Calculated properties

At the DFT (PBEsol) level, WC-type RuB (under uniaxial strain of -0.8% in the [11-20] direction) shows a mean density of states in a window of roughly ±0.2 eV centred on EF of 0.265 states/eV per atom, an average band velocity magnitude at EF of 6.798 10⁵ m/s, a total energy per atom referenced to zero strain of 1.009 meV/atom and a uniaxial stress (+ tensile, − compressive) of -3.988 GPa.
According to DFT (PBEsol), NbTa2ZrHfC5 (Imm2, #44) (+3% (001) biaxial strain) has a mean density of states in a window of roughly ±0.2 eV centred on EF of 0.317 states/eV per atom, a total energy per atom referenced to zero strain of 38.53 meV/atom and an average in-plane normal stress (+ tensile, − compressive) of 17.04 GPa.
According to DFT (PBEsol), Al2CaP2 (P63/mmc, #194) has a Hill shear modulus of 46.86 GPa, an aggregate Young's modulus Y (VRH) of 115.3 GPa, a single-crystal elastic constant C11 of 142.2 GPa, a single-crystal elastic constant C12 of 38.89 GPa and a single-crystal elastic constant C13 of 37.27 GPa.
According to DFT (PBEsol), TiIr4Ge3 (I4/mmm) has a calculated band gap of 0.00 eV.
At the PET-MAD-S 1.6 (machine-learned potential) level, PtRu9 (P-6m2, #187) (2.5 GPa) shows a mean atomic volume of 13.6 Å³ per atom.
According to r2SCAN meta-GGA, W2MoHfO10 (Cm, #8) has a ⟨d⟩ from the Mo site to its 5 NNs of 1.937 angstrom.
According to MACE-MPA-0 (machine-learned potential), CrMn2S6 (C2/m, #12) (remark: doubtful: it includes the strain energy of another functional's geometry) has a ΔHf of -0.53 eV per atom.
At the r2SCAN+rVV10 level, Bi5Cu4Y2 (I4/mmm, #139) shows a ΔHf of -0.25 eV per atom.
According to mBEEF, Sr3PbS4 (P4/mmm) has a calculated direct band gap of 1.848 eV.
At the N12 level, Li2ReO3 (R-3c) (remark: not the ground state) shows a ΔHf of -1.53 eV per atom.
According to PET-OMat-S (machine-learned potential), PdCo3V2 (C2, #5) (remark: without LO-TO splitting) has a highest optical phonon frequency at Γ of 299 cm⁻¹.
At the HSE06+D3(BJ) level, Ga7AlTe3Se5 (P3m1) (+1.5% biaxial strain in the (0001) plane) shows a calculated band gap of 1.02 eV.